First-principles data

Compound	Symmetry	Case	Method	Remark	Result
Si(nPr)Cl3 adsorbed on amorphous Si3N4 with 4.3 NH2 and 4.3 NH per nm²	-	coverage 0.86 per nm², intact	r2SCAN+rVV10	not checked against measurements; one small patch, and a learned potential made the glass; the surface is metastable, as it has a lower form	adsorption energy E$_{ads}$ (negative = exothermic) -0.67 eV
monoclinic HfO$_{2}$	-	Ti$_{Hf}$-V$_{O}$ associate, charge +1, spin 1/2, on the O site with 3 Hf at a mean 2.08 Å, about C1 symmetry, nucleus: O with 1 Ti at 1.96 Å and 2 Hf at 2.09 to 2.15 Å, 1.96 Å from the atom with the most spin	hybrid DFT (HSE06)	-	principal component of A(¹⁷O) with the smallest absolute value 1.43 MHz; ¹⁷O principal hyperfine coupling constant (middle by magnitude) 5.58 MHz; largest-magnitude principal value of the ¹⁷O hyperfine tensor 8.01 MHz; core correction A$_{1c}$ to the ¹⁷O Fermi-contact hyperfine coupling -1.75 MHz
Al3Nb	I4/mmm	Mg on Al's site, the 4d Al site, D022 structure	DFT (r2SCAN)	not checked against measurements	defect formation energy relative to the lowest-energy Mg site at the Al-rich limit where a native defect becomes spontaneous 1.41 eV; defect formation energy relative to the lowest-energy Mg site at the Nb-rich limit where a native defect becomes spontaneous 0.18 eV; E$_{f}$ − E$_{f}$,min for Mg sites at mid-range chemical potentials 0.18 eV
Si-I	-	C$_{Si}$-S$_{Si}$ associate, charge +1, spin 1/2, about C3v symmetry, nucleus: Si with 4 Si at 2.35 to 2.37 Å, 3.37 Å from the atom with the most spin, mean of 3 alike	r2SCAN on HSE06 geometries	sensitive to the k-mesh; rough, as it's sensitive to the k-mesh; the isotropic part lacks core polarization	²⁹Si Fermi contact term -34.7 MHz; axial component b of the ²⁹Si hyperfine tensor (A∥ = a + 2b) -6.18 MHz